{"formula": "Ag2Bi2SeSF4", "sg": "Amm2", "xc": "r2SCAN", "volume [Å3/atom]": 20.7}